Computed values

HfBi (P4/nmm) / r²SCAN+D4 / elastic shear modulus 21 GPa / Young's modulus E 53 GPa
Li3MgHf12N16 (Im-3m) / DFT (r2SCAN) / minimum plasma energy over polarizations 5.49 eV / ratio of the second-largest to the largest principal plasma energy 1 / solar absorptance of a flat surface 39 % / visible light transmission (VLT) at 10 nm film thickness 92 % / plasmonic quality factor −ε_1/ε_2 at 633 nm 1.33 / reflectivity at 633 nm 52 %
As2SeS2 (P21) / r²SCAN+rVV10 / density ρ 3.83 g/cm3 / signed distance to the hull of all other phases (positive above) 14 meV atom⁻¹ / cohesive energy 3.15 eV/atom
Sr2MgTeO6 (R-3m) / DFT (r2SCAN) / formation enthalpy -2.47 eV/atom